Calculated properties

Calculations on VNb2 (I4/mmm) (on the lattice of VMo2) with MS2 yield a density of states within about 0.2 eV of the Fermi energy of 1.405 states/eV per atom and an average vF of 4.369 10⁵ m/s.
Calculations on Mn₄Al₃Si (P4/mmm) (+2.25% biaxial strain in the (001) plane) with LDA yield a density of states within about 0.2 eV of the Fermi energy of 0.967 states/eV per atom, a spin polarisation of the electronic states near the Fermi level of -65.85 % and a highest spin magnetic moment among all atomic sites of 1.801 Bohr magnetons.
With HISS, we obtain for SrRhGa (P4/nmm) a density of states within about 0.2 eV of the Fermi energy of 0.133 states/eV per atom.
With r2SCAN+rVV10, we obtain for BaSrCu₃O₅ (Amm2) (-1% biaxial strain in the (001) plane) a density of states within about 0.2 eV of the Fermi energy of 0.317 states/eV per atom, an E_strained − E_unstrained of 1.488 meV/atom and an average in-plane stress (tensile positive) of -1.694 GPa.
Calculations on Cu5Ga (Cmmm) with r2SCAN-L yield a density of states within about 0.2 eV of the Fermi energy of 0.314 states/eV per atom.
With HSEsol, we obtain for TiZn₂Si (P4/mmm) (+2% biaxial strain in the (001) plane) a density of states within about 0.2 eV of the Fermi energy of 0.204 states/eV per atom, an average vF of 8.675 10⁵ m/s, an E_strained − E_unstrained of 10.42 meV/atom and an average in-plane stress (tensile positive) of 5.698 GPa.
With GGA-PBEsol, we obtain for titanium(IV) sulfide (P4₂/mnm) (at 6 GPa) a density of states within about 0.2 eV of the Fermi energy of 0.154 states/eV per atom.
Calculations on Ti₅Pt₃ (P4/mmm) with HSE06 yield a density of states within about 0.2 eV of the Fermi energy of 0.588 states/eV per atom.
With HSE06, we obtain for CrNi₂Ag (P4/mmm) (at 2.5 GPa) a density of states within about 0.2 eV of the Fermi energy of 0.523 states/eV per atom and an average vF of 4.315 10⁵ m/s.
Calculations on Ni₂CuIn (P4/mmm) with r²SCAN yield a density of states within about 0.2 eV of the Fermi energy of 0.351 states/eV per atom, an average vF of 4.383 10⁵ m/s, a direction-averaged Drude plasma frequency of 4.525 eV, an ab-plane unscreened plasma frequency of 3.896 eV, a bare c-axis plasma frequency ωp,c of 5.573 eV and a directionally averaged resistivity–mean free path product of 15.65 10⁻¹⁶ Ω m².
With r2SCAN+SOC, we obtain for WPt2 (I4/mmm) (on the lattice of TaPt2) a density of states within about 0.2 eV of the Fermi energy of 0.542 states/eV per atom and an average vF of 2.319 10⁵ m/s.
Calculations on dimanganese phosphide (P4/nmm) (on the lattice of Mn2As) with r²SCAN yield a density of states within about 0.2 eV of the Fermi energy of 0.569 states/eV per atom, a spin polarisation of the electronic states near the Fermi level of -6.68 % and a highest spin magnetic moment among all atomic sites of 4.113 Bohr magnetons. Measurements on unstrained Mn2P (hexagonal, P-62m) find an ordered moment of 0.02 μB (for Mn, 4.2 K, Mn I site).